Computed values

crystal & symmetry & theory & V/N [Å3/atom] \\
\hline
Zn$_{3}$Se$_{3}$·8H$_{2}$O & No. 4 & r2SCAN+rVV10 & 10.9 \\